Formula, Case, Theory, Remark, log10(k_rev/s⁻¹) with zero-point energy correction at 125 °C, log10(k_rev/s⁻¹) with zero-point energy correction at 400 °C
a regular Si-N bond near the interface of nitrided SiO2 on the polar faces of 4H-SiC, "0.3 Å into the amorphous SiO2 from interface 1, the Si face, (0001), of 4H-SiC against nitrided SiO2, total charge 0, reaction: Si-N + HF → Si-F + H-N", HSE06 + transition-state theory with a kT/h prefactor, "one path at one site in one model; an end point may not be fully relaxed; more than one step, with one saddle converged; not checked against measurements", 2.2, 6.8
an O vacancy near the interface of SiO2 on Si0.75Ge0.25(001) strained to Si, "0.9 Å into the Si0.75Ge0.25 from interface 1, total charge 0, reaction: Si-Si + H2O → Si-OH + H-Si", r²SCAN + transition-state theory with a kT/h prefactor, one path at one site in one model; the bonds that change differ from those named; not checked against measurements, -6.8, 1.5